Q: What does r2SCAN meta-GGA give for GaTi4C3Te [No. 160]?
A: The density is 5.82 g/cm³, the energy above competing phases is 139 meV/atom, the cohesive energy is 5.95 eV/atom and the states at Fermi level is 0.27 per eV per atom.

Task: estimate the r2SCAN meta-GGA result for LaIrSi [P213].
Answer: density 9.05 g/cm³, energy above competing phases -68 meV/atom, cohesive energy 6.34 eV/atom and states at Fermi level 0.31 per eV per atom

Task: estimate the r²SCAN+rVV10 (on a learned potential's structures, which DFT didn't relax again where its forces were small, with any size correction from that potential's own relaxations) result for SnCs2I6 double perovskite (ion: I, by: vacancy, directions: 1) (remark: here with no correction for the supercell's size).
Answer: migration barrier for I by vacancies along the easiest path 0.53 eV

Q: What does r2SCAN meta-GGA give for Ti6GeSi [No. 81]?
A: The formation energy is -0.5 eV per atom.